DFT results

Compound	Space group	Functional	Remark	ΔH<sub>mix</sub> relative to RuGe (Pm-3m) and RuAl (Pm-3m) [meV atom⁻¹]
Ru2AlGe	P4/mmm	DFT-PBEsol	doubtful: it includes the strain energy of another functional's geometry	-38.85
Ru4Al3Ge	Im-3m	DFT-PBEsol	doubtful: it includes the strain energy of another functional's geometry	-39.01